Calculations on Ir(111) with adsorbed CHC(O)O with rev-vdW-DF2 yield a d_min(C–Ir), adsorbate C to surface Ir of 2.08 Å, a d_min(O–Ir), adsorbate O to surface Ir of 2.00 Å, a C–H bond length in the adsorbate of 1.10 Å, an adsorbate C–C bond length of 1.51 Å and a longest C-O bond length in the adsorbate of 1.34 Å.
Calculations on HF on tetragonal WSi2(112) with Si termination with optB88-vdW//rev-vdW-DF2 (remark: the same calculation in rev-vdW-DF2 missed its lab check on binding energies) yield a ΔG of adsorption at 200 °C and a pressure of 10 Pa, harmonic adsorbate model of 0.66 eV, a ΔG of adsorption at 300 °C and a pressure of 10 Pa, harmonic adsorbate model of 0.85 eV and a ΔG of adsorption at 400 °C and a pressure of 10 Pa, harmonic adsorbate model of 1.03 eV.